Calculated properties

(Si, C)-codoped rock-salt Al0.67Sc0.33N with 4.17% of the cations replaced by Si and 4.17% of the anions by C, stress-free, Al30Sc16Si2C2N46 SQS supercell, one configuration; r2SCAN+rVV10; volume per cation site: 18.72 Å³
amorphous In-Zn oxide (In:Zn = 1:1), Zn atom (neighbours O at 1.95, 1.96, 1.97 and 2.05 Å; nearest metal Zn at 3.03 Å), defect-free, quenched sample 7; LAK ΔSCF on r2SCAN geometries (remark: not checked against measurements; a learned potential made the glass); core-level Zn 2p binding-energy shift (relative to its element's mean in the defect-free film): -0.02 eV
beta-gallium sesquioxide, V_Ga-H_i, Ga sublattice position coordinated by 4 O atoms, mean separation 1.84 Å, total spin magnetization 2 μB (charge state +2), 1 μB (charge state +1); DFT-r2SCAN (remark: the same atoms are lower as another defect); mass-weighted displacement ΔQ between the charge states (+2/+1): 6.83 amu^½ Å; largest displacement of an atom between the charge states (+2/+1): 0.66 Å
In-Zn-O in the amorphous phase (In:Zn at. ratio 1:2), O atom (bonded to 1 In and 3 Zn; to 2 In and 2 Zn without the defect; 2.00 Å from the defect) at an O vacancy (charge +2; the missing O was bonded to 5 Zn; nearest metals Zn at 2.0 Å, Zn at 2.1 Å, Zn at 2.1 Å, Zn at 2.5 Å and Zn at 2.5 Å); HSE06 on r2SCAN geometries (remark: such values missed their lab check; a learned potential made the glass; includes a lasting rearrangement of the glass; the sign means little, as η is near 1); quadrupole coupling C_Q of ¹⁷O: -2.38 MHz
NH2/NH-terminated β-Si3N4(0001) (6.0 NH2/nm², 6.0 NH/nm²), etch step (*N)2(*NH)Si(SH) + HCl(g) → (*N)2(*NH)SiCl + H2S(g) (HCl replacing SH), supercell cross-section 1.50 nm²; HSE06-D3(BJ)//r2SCAN+rVV10 with a ωB97M-V cluster correction (remark: not checked against measurements); reaction energy (from the separated reactants to the separated products): -0.35 eV; reaction energy (from the separated reactants to the adsorbed products, before desorption): -0.65 eV; desorption energy of the gaseous product: 0.30 eV
amorphous phase of In-Ga-Zn-O with 2:1:3 cation stoichiometry, O atom (bonded to 1 In, 1 Ga and 2 Zn; 3.03 Å from the defect) at an O vacancy holding two H (charge +2; as one H on metal and a hydroxyl; the missing O was bonded to 2 In and 2 Zn; nearest metals In at 2.1 Å, In at 2.2 Å, Zn at 2.6 Å, Zn at 3.1 Å and Zn at 3.2 Å); DFT-r2SCAN (remark: not checked against measurements; a learned potential made the glass; without the cell's charged background, about 0.2 eV higher per unit of positive charge; with the core hole its sign may differ); initial-state O 1s binding-energy shift (relative to its element's mean in the defect-free film): 1.17 eV; initial-state O 1s binding-energy shift (relative to the same atom without the defect): 0.39 eV
cyclo[CCHCHCHCH] adsorbed on a Sc/Si-terminated ScSi(010) slab (axes c < a < b); RPBE//rev-vdW-DF2 (remark: the same calculation in rev-vdW-DF2 missed its lab check); formation energy (against CH4(g) and H2(g)): 6.09 eV
a single Na adatom on Al(100); DFT-PBEsol (remark: the same calculation in r2SCAN+rVV10 missed its lab check on metal adatoms); adsorption energy from the free atom (negative if bound): -1.757 eV
H2* + I* → HI* + H* step on Al/Sc-terminated Al3Sc(111) bearing an I precoverage of 6.0 atoms per nm², cell cross-section 1.16 nm^2; harmonic transition-state theory on RPBE//rev-vdW-DF2 (remark: the barrier may be too high, as the path starts above the reactants' lowest state); log10 of the forward rate constant in s⁻¹ (200 °C, per site at unit coverages): -2.5; log10 of the forward rate constant in s⁻¹ (300 °C, per site at unit coverages): -0.4; log10 of the forward rate constant in s⁻¹ (400 °C, per site at unit coverages): 1.0; log10 of the backward rate constant in s⁻¹ (300 °C, per site at unit coverages): 4.1
bare Mo(110), band of the antisymmetric Si-C stretch of CH3 bonded to Mo and Si (one mode per cell) at the reacting site before the step F* + SiMe3* → SiMe3F (earlier: SiMe3F dissociates at its bond to F), 1.1 nm² cell; rev-vdW-DF2 (remark: such values missed their lab check in r2SCAN+rVV10); harmonic wavenumber: 625 cm-1
zirconium(IV) silicate in I41/amd, F_O-La_Zr, q = +1, S = 1/2, approximately C1 symmetry; r2SCAN on HSE06 geometries (remark: the defect's images may have set the spin's place); net spin on all the F atoms: 0.00 electrons; net spin on all the La atoms: 0.01 electrons; net spin on all the O atoms: 1.03 electrons; net spin on all the Si atoms: -0.01 electrons; net spin on all the Zr atoms: -0.02 electrons
AuAl2 in Fm-3m, Ga on Au's site, rich limits set by the pure elements or spontaneous vacancies, ignoring other compounds; RPBE on r2SCAN geometries (remark: not checked against measurements); solution energy (Au-rich, Ga from bulk Ga): 1.45 eV; solution energy (Al-rich, Ga from bulk Ga): 0.20 eV
4H-carborundum, Mg atom occupying a Si lattice site neighboring a vanadium atom occupying a Si lattice site, 4H polytype, charge -2, spin 1/2, on the quasi-cubic site of Si and the quasi-cubic site of Si, about C1 symmetry, nucleus: Si with 4 C at 1.85 to 1.89 Å, 3.1 Å from the atom with the most spin; DFT-HSE06 (remark: the isotropic part lacks core polarization); isotropic ²⁹Si hyperfine coupling a: -24.7 MHz; axial ²⁹Si hyperfine coupling b (A∥ = a + 2b): -1.51 MHz
HfO2(-111) (monoclinic), bare then modified, O ⟶ 2 Cl at 0.8 nm⁻², recoil ejection of HfCl from the surface, Hf at z_top − 1.77 Å (z_top = highest atom), HfCl kicked as one unit along the outward normal with its shared ligands, bonded to the surface via 5 Hf-O, 1 Hf-Cl and 1 Cl-Hf, A = 1.31 nm², T = 0 K; DFT-r2SCAN (remark: not checked against measurements); frozen-atom removal energy (to take neutral HfCl far away with every atom frozen): 21.43 eV
the reaction CH3CH2I* → CH2CH2I* + H* on Rh(111) precovered with 5.0 I per nm², 1.01 nm² cell; r2SCAN+rVV10//rev-vdW-DF2 (remark: the same calculation in rev-vdW-DF2 missed its lab check on clean surfaces' barriers; an adsorbed state may be short-lived; the slab's lower magnetic state isn't used); reverse activation barrier from the separately adsorbed products: 0.53 eV
free monolayer of h-BN, one impact of a neutral 5 eV Cl atom, incident along the normal, on a line that passes 0.71 Å from B at the top and 0.73 Å from N at the top, slab at 0 K, depths below the host's highest atom, negative above it; r2SCAN molecular dynamics (remark: one trajectory, not a mean); kinetic energy of the slab (at 165.9 fs): 1.97 eV; kinetic energy of the slab (at 207.8 fs): 2.65 eV